Calculated properties

compound & space group & functional & energy of formation [eV/atom] \\
\hline
BaS$_2$ & C2/c & r2SCAN & -1.7 \\
FeGaSb$_2$ & I$\bar{4}$2d & r2SCAN & 0.1 \\
Cs$_2$Np$_2$O$_7$ & I4/mmm & r2SCAN & -2.8 \\
RhTeCl & R3m & r²SCAN+rVV10 & -0.7 \\
LaRh2B2C & I4/mmm & r2SCAN & -0.7 \\
H$_4$P$_2$O$_3$Cl$_2$ & P1 & r²SCAN+D3 & -1.0 \\
Al4SiC4 & P63mc & PBE & 0.0 \\
K$_3$CrO$_4$ & Pnma & r²SCAN+U & -2.0 \\
defect chalcopyrite HgIn$_2$Te$_4$ & - & PBE & -0.3 \\
Ac$_2$O$_2$Te & P$\bar{3}$m1 & r2SCAN & -3.2 \\
Mg(BrO$_3$)$_2$ & P2$_1$/c & r2SCAN & -0.5 \\
GdScBi & I4/mmm & r2SCAN & -0.8 \\